First-principles data

According to r2SCAN shifted to the HSE06 gap, LaTeF (P4/nmm) has a refractive index at long wavelengths of 2.74, an electronic permittivity of 7.48, a refractive index at 589 nm of 3.14, a birefringence at long wavelengths of 0.199, a birefringence at 589 nm of 0.383 and an onset of direct absorption at 1 per μm of 1.73 eV.
According to r2SCAN shifted to the HSE06 gap, NaPtNpO₆ (P-31c) has a refractive index at long wavelengths of 2.31, an electronic permittivity of 5.32, a refractive index at 589 nm of 2.49, a birefringence at long wavelengths of 0.406, a birefringence at 589 nm of 0.526 and an onset of direct absorption at 1 per μm of 2.43 eV.
According to r2SCAN shifted to the HSE06 gap, Ag₆Au₂Se₃S (C2) has a refractive index at long wavelengths of 3.31, an electronic permittivity of 11.0, a refractive index at 589 nm of 3.37, a birefringence at long wavelengths of 0.024, a birefringence at 589 nm of 0.079 and an onset of direct absorption at 1 per μm of 1.07 eV.
According to r2SCAN shifted to the HSE06 gap, Ti₂O(PO₄)₂ (P-1) has a refractive index at long wavelengths of 1.74, an electronic permittivity of 3.01, a refractive index at 589 nm of 1.77, a birefringence at long wavelengths of 0.087, a birefringence at 589 nm of 0.097 and a Abbe number of 26.